First-principles data

[hybrid DFT (HSE06)] O interstitial in 2:1:1 (In:Ga:Zn) amorphous In-Ga-Zn oxide, site that at defect charge 0 hosts a peroxo group, with three O–In bonds of 2.25, 2.27 and 2.28 Å from one O and two of 2.15 and 2.59 Å from the other (remark: a learned potential made the glass; not checked against measurements, and a related check on crystals missed; a single hole may be bound too weakly; one site in one model; a lower form of another sort isn't counted): U_eff = -0.49 eV
[DFT (r2SCAN)] nitrogen-on-oxygen substitutional defect in InGaZnO₄ (amorphous), where the host O had bonds of 1.89 Å to Ga, 2.02 Å to Zn and 2.18 Å to In (remark: a learned potential made the glass; not checked against measurements, and a related check on crystals missed; a single hole may be bound too weakly; one site in one model): U_eff = 0.67 eV
[DFT (r2SCAN)] O interstitial in 1:1:2 (In:Ga:Zn) amorphous In-Ga-Zn oxide, peroxide-type site, coordination in charge state 0: O_a (Ga 1.94 Å, Zn 1.98 Å, Zn 2.24 Å), O_b (Zn 2.09 Å, Zn 2.22 Å) (remark: a learned potential made the glass; not checked against measurements, and a related check on crystals missed; a single hole may be bound too weakly; one site in one model): U_eff = 0.03 eV
[DD-PBE0] O interstitial in 3:1:1 (In:Ga:Zn) amorphous In-Ga-Zn oxide, at a site where it rests at charge 0 as a peroxide ion, with O bonded to Zn at 1.96 Å, In at 2.22 Å, In at 2.26 Å, and O bonded to Ga at 2.03 Å, Zn at 2.05 Å, In at 2.59 Å (remark: a learned potential made the glass; not checked against measurements, and a related check on crystals missed; a single hole may be bound too weakly; one site in one model; a lower form of another sort isn't counted): U_eff = -0.62 eV
[TASK] interstitial O near the interface of amorphous Al2O3 on amorphous InGaZnO4, 1.5 Å into the amorphous InGaZnO4 from interface 1, bonded to 1 O at charge +2, bonded to 1 Al + 1 Ga at charge -2 (remark: one site in one model; includes a wider rearrangement of the stack; not converged with the cell's size; the same calculation in HSE06 missed its lab check): U_eff = E(q+1) + E(q−1) − 2E(q) at q = +1 = 0.59 eV
[hybrid DFT (HSE06)] N on O's site in amorphous In-Ga oxide (In:Ga = 2:1), at an O site originally bonded to Ga at 1.87 Å, Ga at 1.92 Å, In at 2.24 Å (remark: a learned potential made the glass; not checked against measurements, and a related check on crystals missed; a single hole may be bound too weakly; one site in one model; may include the glass's own relaxation): U_eff = -1.19 eV
[TASK] O vacancy near the interface of HfO₂/SiO₂ on Si(001), 2.6 Å into amorphous SiO₂ from interface 4, the lower (001) face of Si against SiO₂, site bonded to 2 Si (remark: one site in one model; includes a wider rearrangement of the stack; not converged with the cell's size; the same calculation in HSE06 missed its lab check): U_eff = E(q+1) + E(q−1) − 2E(q) at q = +1 = 0.24 eV
[DD-PBE0] amorphous indium zinc oxide (In:Zn = 1:3 in atomic ratio) with interstitial oxygen, at a site where it rests at charge 0 as a peroxide ion, with O bonded to Zn at 1.94 Å, Zn at 2.09 Å, In at 2.42 Å, and O bonded to Zn at 2.01 Å, In at 2.16 Å, Zn at 2.50 Å (remark: a learned potential made the glass; not checked against measurements, and a related check on crystals missed; a single hole may be bound too weakly; one site in one model): U_eff = -0.49 eV
[hybrid DFT (HSE06)] interstitial H near the interface of amorphous Al2O3 on β-Ga2O3(-201), d = 1.2 Å from interface 2 into a-Al₂O₃, bonding: 1 O (q = +1), 1 Ga (q = -1) (remark: one site in one model; this method missed its lab check): U_eff = E(q+1) + E(q−1) − 2E(q) at q = 0 = -3.66 eV
[hybrid DFT (HSE06)] self-trapped holes (a peroxide at charge +2) in amorphous Ga-Zn oxide (Ga:Zn = 2:1), on atoms within a few Å of an O site at the top of the valence band, originally bonded to Zn at 1.86 Å, Zn at 1.87 Å, Zn at 1.90 Å (remark: a learned potential made the glass; not checked against measurements, and a related check on crystals missed; a single hole may be bound too weakly; one site in one model): U_eff = -0.33 eV
[HISS] an N vacancy near the interface of Si3N4 on the polar faces of GaN, 6.0 Å into the GaN from interface 2, the N face, (000-1), of GaN against Si3N4, at a site bonded to 4 Ga (remark: one site in one model; the same calculation in HSE06 missed its lab check): U_eff = E(q+1) + E(q−1) − 2E(q) at q = +2 = -0.03 eV, U_eff = E(q+1) + E(q−1) − 2E(q) at q = +1 = 2.88 eV, U_eff = E(q+1) + E(q−1) − 2E(q) at q = 0 = 0.10 eV
[HSE06 (relaxed in HSE06)] O-O dimer formed by self-trapped holes (peroxide, defect charge +2) in an amorphous oxide with cation ratio In:Ga:Zn = 2:1:3, location: within a few Å of O (VBM site), original bonds: Zn 1.93 Å, Zn 1.95 Å, Zn 2.00 Å, In 2.52 Å (remark: a learned potential made the glass; not checked against measurements, and a related check on crystals missed; one site in one model): U_eff = -0.61 eV